[optB88-vdW] HfZr₂CN₂ [Immm]: V/N = 12.3 Å³ per atom
[OFR2] L10 PtPd: V/N = 14.8 Å³ per atom
[MS0] RuPtP [F-43m]: V/N = 14.2 Å³ per atom
[LDA] Ti3N4 [R-3m]: V/N = 9.5 Å³ per atom